r2SCAN+rVV10 predicts that the etch step (*Si)GeH2F → *SiH + GeHF(g) (GeHF leaving) on Si(111) with every top Si atom bearing a single H (1.15 nm² cell) (remark: other bonds change too; the saddle covers only a later part of the step) has a ΔZPE of the barrier of -0.05 eV.
r2SCAN+rVV10 gives the etch step (*O)2Si(OH)2 + HF(g) → (*O)SiF(OH)2 + *OH (HF breaking the Si-O back bond) on amorphous SiO₂ surface with 4.1 OH nm⁻² (at a site where one Si atom starts bonded to O at 1.60, O at 1.63, O at 1.64, O at 1.64 Å, 1.45 nm² cell) (remark: one patch of a glass that a learned potential made; one site of one small amorphous model; the surface is metastable, as it has a lower form) a zero-point vibrational energy correction to the barrier from the adsorbed state of -0.05 eV, a zero-point contribution to the energy of the transition state above the separated reactants of 0.03 eV and a ΔZPE of adsorption before reaction of 0.08 eV.
r2SCAN+rVV10 gives the reaction SiH3* → SiH2* + H* (decomposition of an adsorbed fragment; the group's H moves to a surface Si atom that is three or more bonds from its site, and its Si atom bonds to a surface Si atom that is bonded to its site) at the two atoms of one dimer (Si-SiH3 and Si-H) on otherwise clean Si(001)-(2×1) with one subsurface Ge atom directly below the reaction site (2.36 nm² cell) (remark: a bare dimer is flat rather than buckled in some state; a structure isn't fully relaxed) a ZPE correction to the barrier of -0.06 eV.